First-principles data

With r2SCAN+rVV10, we obtain for polar o-Hf0.5Zr0.5O2 with 6.25% of the cations replaced by Ge (Hf15Zr15Ge2O64 SQS supercell, one configuration, matched to the polar phase's (001) plane at +1% biaxial strain, own lowest-energy orientation) (remark: not checked against measurements) a shortest edge of the pseudocubic cell of 4.996 Å, a middle edge of the pseudocubic cell of 5.068 Å and a longest edge of the pseudocubic cell of 5.330 Å. With rev-vdW-DF2, we obtain for the band of the antisymmetric C-H stretch of CH3 bonded to N (the 2nd highest in wavenumber of 3 such; one mode per cell) at the reacting site after the step O-H* + Hf(NEtMe)4 → O-Hf(NEtMe)3* + HNEtMe on (OH + H)/Ge(100)-(2×1) with one pair on every dimer and all pairs oriented alike along the row (1.3 nm² surface cell) (remark: the product may have lower forms) a harmonic wavenumber of 2969 cm-1. Calculations on an F atom (bonded to 3 Hf of the surface) of reacted WF6 (split into F5W (on Hf and O) and F (on Hf)) on clean (-111) face of HfO2 in the monoclinic phase (adsorption density 0.76 nm⁻²) with PBEsol ΔSCF on r2SCAN+rVV10 geometries (remark: not checked against measurements; other products may be lower) yield a core-level F 1s binding-energy shift (relative to F bonded to W in gaseous WF6) of -2.77 eV. Calculations on InPd3 (space group No. 221) (relaxed using the r2SCAN functional) with r2SCAN + Boltzmann transport with a constant mean free path (remark: this method missed its lab check; the mean Hall coefficient's sign depends on the scattering that is assumed) yield an ordinary weak-field Hall coefficient at 295 K (negative if electron-like) of 0.713 ×10⁻¹⁰ m³/C. Calculations on an F atom (bonded to Zr; accepting an H bond from O; one of 3 alike) of intact adsorbed ZrF4 on (0001)-oriented α-Al2O3 with its surface hydroxylated to 15.3 bridging OH per nm² (adsorption density 0.73 nm⁻²) with r2SCAN on r2SCAN+rVV10 geometries yield a Bader charge of F (ground state) of -0.74 e, a Bader charge of F (with the core hole, counting its charge) of 0.01 e and an adsorbate's gain of Bader electrons with the core hole (which overstates the charge transfer) of 0.15. Calculations on the reaction [C4H10O3P]H* + Hf(NMe2)4 → [C4H10O3P]Hf(NMe2)3* + HNMe2 (Hf(NMe2)4 = tetrakis(dimethylamido)hafnium) at a full inhibitor layer of butylphosphonic acid (bound by BuPO3H2 + OH* → PC4H10O3* + H2O; 4.5 per nm²), less one molecule per cell, on hydroxylated monoclinic ZrO2 (-111) surface with a bridging OH density of 4.5 nm⁻² (surface cell area 1.33 nm²) with optB88-vdW//r2SCAN+rVV10 (remark: not checked against measurements; a chelated product may be lower; the reference layer relaxed to a lower form) yield a reaction energy (from the separated reactants to the adsorbed products) of -2.16 eV and a reaction energy (from the separated reactants to the separated products) of -1.30 eV. Calculations on tetrakis(dimethylamido)molybdenum adsorbed on a full inhibitor layer of bis(dimethylamino)dimethylsilane (bound by SiMe2(NMe2)2 → SiC6H17N2* + ½ H2; 2.0 per nm²) on bare Mo(110) slab (surface cell area 1.54 nm², p = 10 Pa) with transition-state theory on optB88-vdW//r2SCAN+rVV10 (remark: not checked against measurements; its electronic state is in doubt; with estimated vibrations) yield a log10 of the equilibrium fractional coverage by the intact molecule, ignoring reactions (250 °C) of -8.7. With r2SCAN-D4//ωB97X-D3(BJ), we obtain for the gas-phase conversion of BBr3 to BBr2Cl via protonolysis by HCl with release of HBr (remark: the same calculation in ωB97M-V missed its lab check on activation energies) an activation enthalpy at 298 K (from separated reactants, singlet path) of 66.1 kJ/mol. Calculations on the reaction Al(CH3CH(CH3)O)(C2H5)* → Al(CH3CH(CH3)O)* + C2H5* on Al-terminated γ-TiAl(110) with RPBE//rev-vdW-DF2 yield an activation barrier from the adsorbed reactant of 0.71 eV. With DLPNO-CCSD(T)/CBS//B3LYP-D4 plus ωB97M-V/SMD solvation with no outer waters, we obtain for the aqueous ligand substitution [Ge(OH)4] + C3H4O4 → [Ge(C3H3O4)(OH)3] + H2O (ligand, in any protonation state: malonate) (remark: not checked against measurements, and ωB97M-V/SMD's mean absolute error on binding constants is 8.1 log units) a log10 of the equilibrium constant at 25 °C of -2.6. Calculations on the surface reaction SiFI2* → SiI2* + F* on the Ni-terminated δ-Ni2Si(100) surface (axes b < a < c) with harmonic transition-state theory on optB88-vdW//rev-vdW-DF2 (remark: the same calculation in rev-vdW-DF2 missed its lab check on barriers) yield a log10 of the forward rate constant in s⁻¹ (200 °C) of -2.8, a log10 of the forward rate constant in s⁻¹ (300 °C) of 0.0 and a log10 of the forward rate constant in s⁻¹ (400 °C) of 1.9. Calculations on the Σ35 (513)[11-2] symmetric tilt grain boundary in rock-salt TiN with PBEsol (remark: not checked against measurements) yield a work of separation of 3.00 J/m². Calculations on the 90° Shockley partial dislocation on the basal plane in ZnO (space group No. 186) (b = 1/3⟨1-100⟩, line direction ⟨11-20⟩, slip plane (0001), lowest-energy core structure found, dislocation dipole array with core separation 15 Å) with r2SCAN (remark: the same calculation in HSE06 missed its lab check; the cell has little or no gap, so it may not be converged; bands overlap or are partly filled) yield a highest filled level above the bulk valence band (over both cores, with a bulk gap of 1.26 eV) of 0.95 eV and a lowest empty level above the bulk valence band (over both cores, with a bulk gap of 1.26 eV) of 0.95 eV. Calculations on the reaction RuO4 → RuO3* + O* (dissociative adsorption) on unpassivated Pt(111) surface (1.07 nm² supercell) with r2SCAN+rVV10 (remark: a structure isn't fully relaxed) yield a zero-point correction to the activation barrier (from the adsorbed state) of -0.02 eV. With LC-ωPBE-D3(BJ)/SMD//B3LYP-D4, we obtain for Si–O bond cleavage in Si(NH2)(OH)2-OSiH3 (silicon oxynitride cluster model) via acid hydrolysis with H3O⁺ in water (1 M etchant, 3 more waters treated explicitly, associative channel) (remark: this method missed its lab check) a Gibbs energy of the reactant complex relative to the separated reactants (25 °C) of -3.6 kJ/mol, a Gibbs energy of the first transition state relative to the separated reactants (Si-O forms, 25 °C) of 6.7 kJ/mol, a Gibbs energy of the first intermediate relative to the separated reactants (adduct, 25 °C) of -6.5 kJ/mol, a Gibbs energy of the second intermediate relative to the separated reactants (adduct, 25 °C) of 2.1 kJ/mol, a Gibbs energy of the third transition state relative to the separated reactants (H transfer, 25 °C) of 16.5 kJ/mol and a Gibbs energy of the third intermediate relative to the separated reactants (adduct, 25 °C) of 9.5 kJ/mol. Calculations on an In atom (bonded to 6 O; 2.57 Å from the defect) at interstitial H (charge +1; as a hydroxyl; nearest metals Zn at 2.3 Å, Zn at 2.6 Å, In at 2.6 Å, In at 2.6 Å and Ga at 2.8 Å) in a-In–Ga–Zn–O with cation ratio In:Ga:Zn = 5:1:3 with HSE06 on r2SCAN geometries (remark: such values missed their lab check, which had only other elements; a learned potential made the glass) yield a quadrupole coupling C_Q of ¹¹⁵In of -167 MHz.